DFT results

Compound; System; Functional; Remark; r(Al–O) for the bond formed, product structure [Å]
non-crystalline Al₂O₃ with 7.2 surface OH groups per square nanometer; reaction OH* + Hacac → acac* + H2O (Hacac = acetylacetone (enol)), 1.11 nm² supercell; r2SCAN+rVV10; "one patch of a glass that a learned potential made; other bonds change too; the slab has a lower form"; 1.80